Al3PAs2 in P63mc, No. 186 by r²SCAN+D3(BJ) → formation energy from the elements -0.63 eV atom⁻¹
(110) Ti3Co5Al2 surface in P4/mmm, No. 123, 4.1 Å film by r²SCAN+rVV10 (remark: doubtful) → net magnetic moment μ 0.24 μB per atom